## otherwise H-covered Si(001)-2×1 with rebonded SB steps, reaction SnCl4(g) → SnCl3* + Cl* (dissociative adsorption) at the two atoms of the upper terrace's last dimer (bare Si and bare Si), 4.73 nm² cell
rev-vdW-DF2//r²SCAN+rVV10 results
remark: not checked against measurements; a bare dimer is flat rather than buckled in some state
product energy referenced to the separated reactants: -3.03 eV

## the reaction Me-amd* + O* → CH3NC(CH3)NCH2* + OH* on Ru(10-15), Me-amd: N,N'-dimethylacetamidinate
rev-vdW-DF2 results
remark: not checked against measurements
surface reaction energy ΔE, each adsorbate in its own cell: 0.23 eV

## reaction MoH2Cp2* + H* → MoH2(Cp)* + CpH* on Si-terminated hexagonal MoSi2(10-11)
r²SCAN+rVV10//rev-vdW-DF2 results
remark: this method puts whole depositions too far uphill
surface reaction energy ΔE, each adsorbate in its own cell: -2.06 eV

## the reaction O2* → 2 O* on Ni(111)
r²SCAN+rVV10//rev-vdW-DF2 results
remark: not checked against measurements
surface reaction energy ΔE, each adsorbate in its own cell: -3.46 eV

## step with initial state cyclo[C(CC)CHCHCHCH]* and final state CHCHCHCHCCC* on Mo (110)
RPBE//rev-vdW-DF2 results
remark: not checked against measurements
surface reaction energy ΔE, each adsorbate in its own cell: -0.11 eV

## reaction W(CH3C(CH2)(CH3)N)((CH3)3CN)* → W((CH3)3CN)* + CH3C(CH2)(CH3)N* on Si-terminated tetragonal WSi2(112)
r²SCAN+rVV10//rev-vdW-DF2 results
remark: this method puts whole depositions too far uphill
surface reaction energy ΔE, each adsorbate in its own cell: 0.21 eV

## CHCHCHCC* dissociation into CHCHCH* and C2* on the Ni/Si-terminated NiSi(111) surface
RPBE//rev-vdW-DF2 results
remark: not checked against measurements
surface reaction energy ΔE, each adsorbate in its own cell: -0.01 eV

## amorphous Si3N4 surface with 4.3 NH2 nm⁻² and 4.3 NH nm⁻², reaction N-H* + HfI4 → N-HfI3* + HI at a full inhibitor layer of butanal (bound by butanal → C4H8O*; 0.9 per nm²), simulation cell cross-section 1.16 nm²
rev-vdW-DF2//r²SCAN+rVV10 results
remark: not checked against measurements; its edge-sharing tetrahedra may be unusually reactive; one patch of a glass that a learned potential made; other bonds change too; the slab has a lower form
ΔEr for forming the adsorbed products from the non-interacting reactants: -1.64 eV
energy of the separated products relative to the separated reactants: -0.77 eV

## pristine W(110), reaction [C2H3O2]* + MoO2Cl2 → Cl* + [C2H3O2]MoO2Cl* at a full inhibitor layer of acetic acid (bound by AcOH → C2H3O2* + ½ H2; 7.4 per nm²), less one molecule per cell,, simulation cell cross-section 1.48 nm²
r²SCAN+rVV10 results
remark: not checked against measurements
ΔEr for forming the adsorbed products from the non-interacting reactants: -0.35 eV

## amorphous Si2N2O (1.7 NH2/nm², 3.4 OH/nm², 3.4 NH/nm²), reaction N-H* + SiH3Cl → N-SiH3* + HCl, simulation cell cross-section 1.18 nm²
optB88-vdW//r²SCAN+rVV10 results
remark: not checked against measurements; its edge-sharing tetrahedra may be unusually reactive; one patch of a glass that a learned potential made; the adsorbed by-product has given its proton to another atom; the slab has a lower form
ΔEr for forming the adsorbed products from the non-interacting reactants: -0.60 eV
ΔE_des (gaseous product): 0.94 eV

## H-terminated AlN(0001), reaction H(g) + H* → H2(g) (abstraction by a radical) at a surface Al atom, 3/4 ML H, 1.00 nm² supercell
rev-vdW-DF2//r²SCAN+rVV10 results
remark: not checked against measurements
overall reaction energy, from separated reactants to separated products: -1.08 eV
pre-desorption reaction energy, from separated reactants to adsorbed products: -1.42 eV
desorption energy of the volatile product: 0.34 eV

## otherwise adsorbate-free Si(001)-(2×1), reaction Cl* + H* → HCl(g) (recombinative desorption) at the two atoms of one dimer (Si-Cl and C-H), periodic surface cell, 2.36 nm²
r²SCAN+rVV10 results
remark: not checked against measurements
reaction energy with products at infinite separation: 3.15 eV
reaction energy to the adsorbed products, before desorption: 2.89 eV
desorption energy of the volatile product: 0.25 eV

## Al(CH3)BrCl(ads) → Al(CH3)Br(ads) + Cl(ads) on Al-terminated Al3Ti(110)
optB88-vdW//rev-vdW-DF2 results
remark: this method puts whole depositions too far uphill
surface reaction energy ΔE, each adsorbate in its own cell: 0.22 eV

## amorphous Si28B24N54C8H10 cell representing SiBCN with 8 at.% H, reaction B-N + H2 → B-H + H-N of one molecule with one B-N bond, at one 1.55 Å bond between the attacked B (bonded to 3 N) and the leaving N (bonded to 2 B and 1 Si, at 105° and 118° to the bond), selected for its low transition state
r²SCAN+rVV10 results
remark: this method missed its lab check on reaction energies; the glass is a bond-switching model; this glass's gap and easiest reactions may be those of defects
energy of the product minus that of the free molecule plus the empty glass: -1.20 eV

## reaction Co(Cp)* → Co* + (Cp)* on Co/Si-terminated CoSi(100)
rev-vdW-DF2 results
remark: this method puts whole depositions too far uphill
surface reaction energy ΔE, each adsorbate in its own cell: 1.63 eV

## Al(CH3)2F* dissociation into Al(CH3)F* and CH3* on the Al/Ir-terminated IrAl(110) surface
RPBE//rev-vdW-DF2 results
remark: this method puts whole depositions too far uphill
surface reaction energy ΔE, each adsorbate in its own cell: -0.30 eV

## NH2_ad → NH_ad + H_ad on RhSi(011) (MnP-type, Si-terminated, axes b < a < c)
optB88-vdW//rev-vdW-DF2 results
remark: not checked against measurements
surface reaction energy ΔE, each adsorbate in its own cell: 1.23 eV

## wz-CoO(0001) with 5.7 bridging OH nm⁻², as a model of the native oxide on cobalt, reaction MoF6 → MoF5* + F*, simulation cell cross-section 1.40 nm²
optB88-vdW//r²SCAN+rVV10 results
remark: not checked against measurements; a structure isn't fully relaxed; other bonds change too; this method nearly closes the oxide's gap
E(adsorbed products) − E(separated reactants), with the surface annealed: -2.84 eV

## Al(CH3CH(CH2)CH3)2F* dissociation to Al(CH3CH(CH2)CH3)F* + CH3CH(CH2)CH3* on the Al/Co termination of CoAl(110)
rev-vdW-DF2 results
remark: this method puts whole depositions too far uphill
surface reaction energy ΔE, each adsorbate in its own cell: -0.36 eV

## amorphous SiO2 with 4.1 OH per 100 Å² of surface, reaction MoF6 → MoF5* + F* at a full inhibitor layer of butylphosphonic acid (bound by BuPO3H2 + OH* → PC4H10O3* + H2O; 3.4 per nm²), simulation cell cross-section 1.45 nm²
HSE06-D3(BJ)//r²SCAN+rVV10 results
remark: not checked against measurements; one patch of a glass that a learned potential made; the slab has a lower form
ΔEr for forming the adsorbed products from the non-interacting reactants: 0.28 eV

## the reaction Ti(CH3)* + H* → Ti* + CH4* on Si-terminated C49-TiSi2(021) (axes a < c < b)
rev-vdW-DF2 results
remark: this method puts whole depositions too far uphill
surface reaction energy ΔE, each adsorbate in its own cell: 0.19 eV

## the reaction Ti(N(CH3)2)4* → Ti(CH3NCH2)(N(CH3)2)3* + H* on Si-terminated TiSi(210) (axes b < c < a)
RPBE//rev-vdW-DF2 results
remark: this method puts whole depositions too far uphill
surface reaction energy ΔE, each adsorbate in its own cell: 0.69 eV

## bond scission of adsorbed IrO2 that gives IrO* and O* on iridium (111)
optB88-vdW//rev-vdW-DF2 results
remark: this method puts whole depositions too far uphill
surface reaction energy ΔE, each adsorbate in its own cell: -0.37 eV

## the reaction cyclo[C(CH2CH3)(SiI2)CHCHCHCH]* → (EtCp)* + SiI2* on Ru/Si-terminated CsCl-type RuSi(110)
rev-vdW-DF2 results
remark: not checked against measurements
surface reaction energy ΔE, each adsorbate in its own cell: 0.15 eV

## hydrogenated amorphous silicon carbonitride (SiCN:H) with 39% H (modelled as Si36N22C28H54), reaction Si-N + HCl → Si-Cl + H-N of one molecule with one Si-N bond, mean over 3 typical bonds
PBE0-D3(BJ) on r²SCAN+rVV10 geometries results
remark: the same calculation in r2SCAN+rVV10 missed its lab check on reaction energies; the glass is a bond-switching model; many such bonds gave no path
energy of the product minus that of the free molecule plus the empty glass: -0.62 eV

## amorphous TiO2 with 4.1 OH per 100 Å² of surface, reaction [C5H5N]H* + Hf(NMe2)4 → [C5H5N]Hf(NMe2)3* + HNMe2 (Hf(NMe2)4 = tetrakis(dimethylamido)hafnium) at a full inhibitor layer of pyridine (bound by pyridine + H* → C5H6N*; 1.4 per nm²), simulation cell cross-section 1.46 nm²
r²SCAN+rVV10 results
remark: not checked against measurements; one patch of a glass that a learned potential made; the reference layer relaxed to a lower form
ΔEr for forming the adsorbed products from the non-interacting reactants: -1.88 eV
energy of the separated products relative to the separated reactants: -1.43 eV

## dissociation of Al(CH3CH(CH2)CH3)Br2* into Al(CH3CH(CH2)CH3)Br* and Br* on Al-terminated Al3Ta(110)
r²SCAN+rVV10//rev-vdW-DF2 results
remark: this method puts whole depositions too far uphill
surface reaction energy ΔE, each adsorbate in its own cell: 0.41 eV

## otherwise hydrogen-terminated Si(001) 2x1 surface, reaction SnH3* + H* → SnH2* + H2(g) (elimination from an adsorbed fragment; the group's H leaves with the other site's H) at neighbouring atoms of two dimers in one row (Ge-SnH3 and Ge-H), periodic surface cell, 2.36 nm²
HSE06-D3(BJ)//r²SCAN+rVV10 results
remark: not checked against measurements; its electronic state is in doubt; the path's product lies well above the lowest
reaction energy to the adsorbed products, before desorption: 1.73 eV
desorption energy of the volatile product: 0.06 eV

## (2×1) phase of H-covered Ge(001), reaction H* + H* → H2(g) (recombinative desorption) at the two atoms of one dimer (Ge-H and Ge-H), periodic surface cell, 2.56 nm²
r²SCAN+rVV10 results
remark: not checked against measurements
reaction energy with products at infinite separation: 1.41 eV
reaction energy to the adsorbed products, before desorption: 1.36 eV
desorption energy of the volatile product: 0.05 eV

## reaction H2* → 2 H* on Al/Ni-terminated NiAl(110) precovered with 7.5 Cl per nm², cell cross-section 0.94 nm^2
RPBE//rev-vdW-DF2 results
remark: not checked against measurements
surface reaction energy ΔE, each adsorbate in its own cell: -0.46 eV

## reaction Rh(hfac)* + H* → Rh* + Hhfac* on Rh(211), Hhfac: hexafluoroacetylacetone (enol), hfac: hexafluoroacetylacetonate
rev-vdW-DF2 results
remark: this method puts whole depositions too far uphill
surface reaction energy ΔE, each adsorbate in its own cell: 0.16 eV

## hydroxylated ZnO (wurtzite) (0001), 5.6 bridging OH/nm^2, reaction O-ZnEt* + O3 → O-Zn(CH2CH2-OOOH)* (oxidant's insertion; following O-H* + ZnEt2 → O-ZnEt* + C2H6; the grafted Zn is bonded to one O and one OH of the surface), periodic surface cell, 1.08 nm²
HSE06-D3(BJ)//r²SCAN+rVV10 results
remark: not checked against measurements; the polar slab has an unscreened field
product energy referenced to the separated reactants: -2.37 eV
energy change from the separated reactants to the product, at the best site located: -2.87 eV